crystal & space group & system & functional & local magnetic moment on F [μ_B] \\
\hline
Co (cobalt) & Fm$\bar{3}$m & atomic F_ads on the (111) face, F adsorbed at the close-packed B step (triangular microfacet) of unreconstructed stepped (332) with 11.3 Å wide terraces, coordinated to 2 edge Co, one adsorbate every 7.3 Å along the step & RPBE on rescaled PBEsol geometries & 0.1 \\